Computed values

When a C vacancy near the interface of SiO2 on 4H-SiC(11-20) (5.3 Å into the 4H-SiC from interface 1, at a site bonded to 4 Si) is calculated with HISS (remark: one site in one model; the same calculation in HSE06 missed its lab check), the Hubbard U of the defect level, U_eff, with q = +1 as the middle charge state is 0.08 eV, the Hubbard U of the defect level, U_eff, with q = 0 as the middle charge state is 1.28 eV and the Hubbard U of the defect level, U_eff, with q = -1 as the middle charge state is -0.13 eV.
When an Al vacancy near the interface of a SiO₂ layer on the polar faces of Al₀.₂₅Ga₀.₇₅N (site 5.9 Å inside Al₀.₂₅Ga₀.₇₅N from interface 1, where the metal face (0001) of Al₀.₂₅Ga₀.₇₅N meets SiO₂, with 4 N nearest neighbours) is calculated with HISS (remark: one site in one model; not converged with the cell's size; an unsure charge correction; the same calculation in HSE06 missed its lab check), the Hubbard U of the defect level, U_eff, with q = -2 as the middle charge state is 0.51 eV.
We ran HISS on H interstitial near the o-HfO₂(100)/a-SiO₂ interface (on the a-SiO₂ side, 0.7 Å from interface 1, bonds: 1 O at charge +1, 1 Si at charge -1) (remark: one site in one model; the same calculation in HSE06 missed its lab check) and found that its Hubbard U of the defect level, U_eff, with q = 0 as the middle charge state is -6.41 eV.
We ran HISS on interstitial H near the interface of HfSiO4 on Si(001) (7.9 Å into the Si from interface 2, the lower (001) face of Si against HfSiO4, bonded to 2 Si at charge +1, bonded to 1 Si at charge -1) (remark: one site in one model; the same calculation in HSE06 missed its lab check) and found that its Hubbard U of the defect level, U_eff, with q = 0 as the middle charge state is -0.06 eV.
We ran TASK on an O vacancy near the interface of Al2SiO5 on GaN(0001) (4.8 Å into the amorphous Al2SiO5 from interface 2, the N face, (000-1), of GaN against Al2SiO5, at a site bonded to 3 Al) (remark: one site in one model; includes a wider rearrangement of the stack; not converged with the cell's size; a lower structure may be missing; the same calculation in HSE06 missed its lab check) and found that its Hubbard U of the defect level, U_eff, with q = +1 as the middle charge state is -2.41 eV.
When zinc substituting for silicon near the interface of amorphous SiO₂ on amorphous InGaZnO₄ (at a depth of 5.7 Å in amorphous SiO₂ from interface 2, 4-fold coordinated by O) is calculated with HSE06 (remark: one site in one model; includes a wider rearrangement of the stack; involves a charge at which the stack's own anions bond to each other; this method missed its lab check), the Hubbard U of the defect level, U_eff, with q = -1 as the middle charge state is -0.05 eV.
We ran r2SCAN on interstitial oxygen near the interface between amorphous ZrO₂ and the underlying amorphous Al₂O₃ (in amorphous Al₂O₃, 5.5 Å away from interface 1, relaxed coordination 2 × Al + 1 × O in charge state 0 and 4 × Al in charge state -2) (remark: one site in one model; includes a wider rearrangement of the stack; not converged with the cell's size; the same calculation in HSE06 missed its lab check) and found that its Hubbard U of the defect level, U_eff, with q = -1 as the middle charge state is 0.30 eV.
We ran TASK on Al₂O₃/In₀.₅Ga₀.₅As(110) interface with a nearby arsenic vacancy (0.6 Å into the In0.5Ga0.5As from interface 1, the upper (110) face of In0.5Ga0.5As against Al2O3, at a site bonded to 1 Al + 2 Ga + 1 In) (remark: one site in one model; the same calculation in HSE06 missed its lab check) and found that its Hubbard U of the defect level, U_eff, with q = +2 as the middle charge state is -0.27 eV and its Hubbard U of the defect level, U_eff, with q = +1 as the middle charge state is 1.02 eV.